Computed values

crystal & space group & case & theory & result \\
\hline
PbTiO$_3$ (lead titanium oxide) & R3m & on the lattice of PbHfO3 & TASK & median energy of the optical transitions 7.133 eV \\
CsCaSbCl6 & P312 & +0.5% biaxial strain in the (0001) plane & r2SCAN meta-GGA & median energy of the optical transitions 7.906 eV; energy relative to the unstrained cell 0.102 meV/atom; mean in-plane stress, positive in tension 0.127 GPa \\
Li$_2$TlAsS$_4$ & I$\bar{4}$2m & +1.5% biaxial strain in the (100) plane, other dimensions held & r2SCAN meta-GGA & median energy of the optical transitions 5.909 eV; energy relative to the unstrained cell 1.913 meV/atom; mean in-plane stress, positive in tension 0.962 GPa \\
PoBiBr & P3m1 & +3% uniaxial strain along [11-20], other dimensions held & r2SCAN+D3(BJ) & median energy of the optical transitions 3.315 eV; energy relative to the unstrained cell 4.885 meV/atom; uniaxial stress, positive in tension 1.482 GPa \\
NiN$_4$H$_6$O$_4$ & C2/m & at 6 GPa & GAM & median energy of the optical transitions 4.893 eV \\
Cu2InAlSe4 & Fmm2 & - & DFT (PBEsol) & median energy of the optical transitions 3.726 eV \\
HfOI2 & R3m & at 1.5 GPa & TASK & median energy of the optical transitions 6.399 eV \\
Mg$_2$LaTaO$_6$ & R$\bar{3}$ & - & rMS-RPBEl & median energy of the optical transitions 8.271 eV \\